Simulation summary

According to Boltzmann equation in the hybrid HSE06, SiTe2O8 (P-1) (temperature: 300) has a κ_L along the lowest-κ_L direction (HSE06, 300 K) of 13.5 W m-1 K-1, a HSE06 Boltzmann-transport lattice thermal conductivity anisotropy (highest/lowest direction) at 300 K of 1.99, an average phonon linewidth-to-frequency ratio at 300 K from the Boltzmann transport equation with HSE06 of 0.78 % and a wave-like tunneling fraction of κ_L at 300 K from the Boltzmann transport equation with HSE06 of 1.30 %.